We ran DFT-r2SCAN on V2IrGe (P21/m) and found that its total DOS at the Fermi energy calculated with SOC is 0.59 per eV per atom.
We ran DFT-r2SCAN on Pd2PtCu2Au2 (C2/m) and found that its total DOS at the Fermi energy calculated with SOC is 0.45 per eV per atom.
We ran r2SCAN+rVV10 on La2ZnSb (Amm2) and found that its total DOS at the Fermi energy calculated with SOC is 0.74 per eV per atom.
We ran DFT-r2SCAN on Y3Hf3CoTe2 (P-62m) and found that its total DOS at the Fermi energy calculated with SOC is 0.79 per eV per atom.
When ScCoPtGa (F-43m) is calculated with DFT-r2SCAN, the total DOS at the Fermi energy calculated with SOC is 0.26 per eV per atom.
We ran DFT-r2SCAN on NiRhIr (I4mm) and found that its total DOS at the Fermi energy calculated with SOC is 1.19 per eV per atom and its atomisation energy per atom including spin-orbit effects is 5.37 eV/atom.
When Ta4Nb5Au (P4/mmm) is calculated with DFT-r2SCAN, the total DOS at the Fermi energy calculated with SOC is 1.05 per eV per atom.
When FePt8 (I4/mmm) is calculated with DFT-r2SCAN, the total DOS at the Fermi energy calculated with SOC is 0.89 per eV per atom and the atomisation energy per atom including spin-orbit effects is 5.24 eV/atom.